NH3 on Cl/Mo(110) at an Cl precoverage of 5.3 atoms/nm², 1.12 nm² of surface per periodic cell / rev-vdW-DF2 / shortest bond from adsorbate N to surface Mo: 2.30 Å / N-H bond length within the adsorbate: 1.02 Å